First-principles data

DFT-LDA run on ThCo2As2, (100) film, about 8 Å thick (on the ordered crystal's own axes), with Ni for the outermost Co finished: work function = 4.3 eV
DFT-LDA run on ordered Hf0.5Zr0.5C in R-3m, (11-20) slab, 5.0 Å film finished: density of states within about 0.2 eV of the Fermi level = 0.508 states/eV per atom
r²SCAN run on carbon (C), Ge_C defect in a sheet, 1 in 32 finished: electron affinity = 4.2 eV
DFT-LDA run on chromium platinum selenide (CrPt3Se8) in P2/m finished: density of states within about 0.4 eV of the Fermi level = 0.288 states/eV per atom, spin polarisation near the Fermi level = 24.27 %, largest spin moment on one atom = 2.556 μB
DFT-LDA run on Bi3SbTe6 in Cm finished: calculated gap between filled and empty levels = 0.085 eV
r²SCAN run on zinc-blende InSb in F-43m, (110) surface, 14.1 Å film finished: electron affinity = 3.9 eV; vs measured: electron affinity 4.59 eV (single crystal, (110) face, photoelectric threshold minus gap)
GGA-PBE run on AlWCN in P3m1, (11-20) surface, 6.2 Å film finished: surface energy = 1.7 J/m2
GGA-PBE run on L12 CuNi3 finished: largest spin moment on one atom = 0.518 μB
r²SCAN+rVV10 run on magnesium cadmium tin oxide (MgCdSn2O6) in R3 (remark: doubtful: it includes the strain energy of another functional's geometry) finished: formation energy = -2.1 eV/atom
GGA-PBEsol run on Zn3S2Se in I-4m2, V_Se⁰ defect, under -1.5% of biaxial strain in the (001) plane, 30-atom cell, from the pure elements finished: formation energy = 3.2 eV
HSE06@PBE run on cotunnite-type calcium hydride in Pnma, (0 1 0) slab, 7.1 Å film finished: electron affinity = 0.9 eV
GGA-PBE run on Ag4SSe in Amm2, neutral Ag-on-Se antisite, 24-atom cell finished: mean outward shift of the defect site's first shell of neighbours = -0.025 Å, largest shift of a host atom = 0.758 Å